Zn₅Te₄S [Imm2, No. 44] by r2SCAN → bulk modulus 53 GPa
lonsdaleite silicon by HSE06 → computed least direct gap 1.70 eV; vs measured: Si (Fd-3m): smallest direct gap = 3.4 eV (300 K)
Hf₅Ge₃ [P6₃/mcm, No. 193] by r2SCAN → shear modulus 83 GPa, Young's modulus 208 GPa
Sc₃SbTe₂ [R-3m, No. 166] by r2SCAN+rVV10, Reuss's bound at 300 K → Reuss bulk modulus at 300 K by r2SCAN 67.2 GPa
Ge₃Sb₂O₉ [P6₃/m, No. 176] by the Bethe-Salpeter equation for an X-ray absorption spectrum (on r2SCAN's bands) (remark: at one of O's 2 sites) → cross-section at the first peak of the O K edge by the Bethe-Salpeter equation 2.22 Mb
manganese(III) arsenate (MnAsO₄) [P2₁/c, No. 14] by r2SCAN → free path beyond which half of the heat is carried at 300 K by the Boltzmann equation in r2SCAN 16.0 nm, share of the heat-carrying phonons' scattering that is by four-phonon collisions at 300 K by the Boltzmann equation in r2SCAN 15.2 %
HgZnS2 [R3m] by r2SCAN → lattice thermal conductivity along a at 300 K by the Boltzmann equation in r2SCAN 2.00 W/(m K), lattice thermal conductivity along b at 300 K by the Boltzmann equation in r2SCAN 2.00 W/(m K), lattice thermal conductivity along c at 300 K by the Boltzmann equation in r2SCAN 1.18 W/(m K), free path beyond which half of the heat is carried at 300 K by the Boltzmann equation in r2SCAN 9.0 nm, mean lattice thermal conductivity with one isotope of each element at 300 K by the Boltzmann equation in r2SCAN 1.75 W/(m K), share of the heat-carrying phonons' scattering that is by four-phonon collisions at 300 K by the Boltzmann equation in r2SCAN 30.5 %
Ag₃AsSe₄ [Pmn2₁, No. 31] by an optimally tuned hybrid with spin-orbit coupling → computed band gap 1.02 eV
ZrYN₂ [R-3m, No. 166] by r2SCAN → resistivity at 300 K of a square wire 8 nm wide in r2SCAN 28.5 μΩ cm
(0 1 1) TiAlCsO₄ surface [Imm2, No. 44] by r2SCAN → surface energy 0.77 J/m2
CaGeN2 [I-42d], wavelength: 1064 by crystal optics for second-harmonic generation (r2SCAN+rVV10's bands, shifted to HSE06's gap) → walk-off of the best phase-matched direction at 1064 nm 1.4 degrees, birefringence at 1064 nm 0.078, shortest phase-matched harmonic 490 nm
TaSc₃N₄ [P2/c, No. 13] by r2SCAN → density 7.01 g/cm³, energy above competing phases 40 meV/atom, cohesive energy 6.89 eV/atom, states at Fermi level 0.26 per eV per atom
AlPtBa₂ [Amm2, No. 38] by r2SCAN → density 6.16 g/cm³, energy above competing phases 110 meV/atom, cohesive energy 3.95 eV/atom, states at Fermi level 0.82 per eV per atom
ZnBa₂S₃ [Pnma, No. 62] by perturbation theory (r2SCAN) → electronic permittivity, as AMSET was given it 5.0
BiBa₄AsO [I4mm, No. 107] by r2SCAN+rVV10 → net magnetic moment 0.00 μB/atom
Sr2FeSbO6 [P21/c], (110) surface by r2SCAN+U → ionization energy 4.02 eV